DFT-r2SCAN run on trigonal VTa2C3 in P-3m1 finished: crystallographic density D_x = 11.85 g/cm3, signed distance to the hull of all other phases (positive above) = 48 meV atom⁻¹, cohesive energy (E_coh) = 7.85 eV per atom, DOS at the Fermi level = 0.31 per eV per atom
G₀W₀@r2SCAN run on orthorhombic HgMg2S3 in Fdd2 finished: offset of the lowest direct bandgap above the fundamental bandgap in one-shot GW before excitonic corrections = 0.00 eV
DFT-r2SCAN run on ZrIrAl in P-62m, (10-11) surface finished: surface energy γ = 1.93 J m-2
PBEsol against the same mixture relaxed again run on hexagonal BiCuBa in P63/mmc, compare: mixture finished: PBEsol energy relative to the mixture of competing phases = 65 meV atom⁻¹
DFT-r2SCAN run on monoclinic Na2CN2 in C2/m finished: crystallographic density D_x = 2.24 g/cm3, signed distance to the hull of all other phases (positive above) = -161 meV atom⁻¹, cohesive energy (E_coh) = 4.45 eV per atom
DFT-r2SCAN run on Ag2GaBO4 in I-4 finished: crystallographic density D_x = 6.65 g/cm3, signed distance to the hull of all other phases (positive above) = 77 meV atom⁻¹, cohesive energy (E_coh) = 4.74 eV per atom
RPBE run on tetragonal SnIn2ZnAs4(102) in I-42m (remark: on (102), C nearest to Sn, O to As and In) finished: RPBE energy of CO2 fragments coadsorbed on neighboring sites = 1.70 eV
r2SCAN+U run on monoclinic WLuO4 in P2/c finished: ΔG_OH* = -0.33 eV, overpotential for the oxygen evolution reaction (OER) = 2.13 V, Gibbs free energy change for converting adsorbed OH to adsorbed O = 0.03 eV
r2SCAN+rVV10 run on monoclinic CuRbTe2 in P21/c finished: average volume per atom = 32.1 Å^3/atom
GW (G₀W₀@r2SCAN) run on monoclinic AlGa3N4 in Pm, start: r²SCAN finished: calculated band gap = 4.12 eV [measured: Al0.25Ga0.75N (alloy): optical gap = 4.2 eV (film, nanostructure, 10 K, approximate absorption edge, waveguide layer in GaN quantum dot heterostructure, photoluminescence excitation)]
r2SCAN+U run on orthorhombic FeK2F5 in Pnma finished: max. atomic moment = 4.02 Bohr magnetons, J_s = 0.00 T, FM stabilisation energy against the most favourable competing order = -36 meV per magnetic atom [measured: FeK2F5 (Pna21): ordered moment = 3 μB (for Fe, extrapolated to 0 K)]
r2SCAN+rVV10 run on rhombohedral CsCl2F in R3m finished: formation energy per atom = -1.60 eV per atom
r2SCAN, against HSE06's band edges run on AsIO5 in Cc, Sn on As's site finished: acceptor transition level relative to the valence band maximum = 0.96 eV, depth of the defect's deepest level from the nearer band edge = 0.96 eV
DFT-r2SCAN run on triclinic GeVO5P(100) in P-1 finished: surface energy γ = 0.44 J m-2
DFT-r2SCAN run on cubic C3As4 in P-43m finished: crystallographic density D_x = 5.86 g/cm3, cohesive energy (E_coh) = 4.04 eV per atom, DOS at the Fermi level = 0.058 per eV per atom
DFT-r2SCAN run on MgGa2SnN4 in Pc, elements: metals finished: formation energy E_f of the most favorable swap defect between two different elements = 0.42 eV
DFT-r2SCAN run on monoclinic RbErSeO3Cl2 in P21/c (remark: 4f moments left out) finished: net magnetization = 0.00 μB per atom
DFT-PBEsol run on cubic Ga15Cu32Sc16N in Im-3m finished: crystallographic density D_x = 7.04 g/cm3, signed distance to the hull of all other phases (positive above) = 117 meV atom⁻¹, DOS at the Fermi level = 0.39 per eV per atom
r2SCAN+rVV10 run on orthorhombic Zr2HfO(210) in Pnna finished: surface energy γ = 2.09 J m-2
r2SCAN+rVV10 run on Sn5Se7 in C2/m finished: elongation of the crystal's equilibrium form = 1.53, equilibrium crystal shape (ECS) flatness = 1.12, dominant facet family's share of the equilibrium crystal shape (ECS) area = 30 %, weighted surface energy of the Wulff shape = 0.327 J m-2, ΔE_f (5 nm particle) = -0.360 eV per atom, sphericity of the Wulff shape = 0.90
DFT-r2SCAN run on orthorhombic HoAsSe in Pnma finished: B_0 = 82 GPa
DFT-r2SCAN run on Ag(111) finished: E_ads of H2O (r2SCAN) = -0.23 eV, E_ads of NH3 (r2SCAN) = -0.38 eV, E_ads(H2O) − E_ads(NH3) (r2SCAN) = 0.15 eV
r2SCAN+rVV10 run on tetragonal SnGeO4 in P-421m finished: average volume per atom = 10.6 Å^3/atom
DFT-r2SCAN run on Zr3NiN in Cmcm finished: average volume per atom = 16.1 Å^3/atom